[PBEsol on rescaled r²SCAN geometries] niobium nitride in P-6m2, hexagonal, one Cl atom captured by the Nb monovacancy, Cl with 6 N and 8 Nb neighbors, incl. vacancy formation, μ_Cl from HCl with H2 released, μ_Nb from pure Nb (remark: not checked against measurements): energy of solution ΔE_sol (ZPE not included) = 7.37 eV, impurity solution energy after r2SCAN zero-point correction = 7.37 eV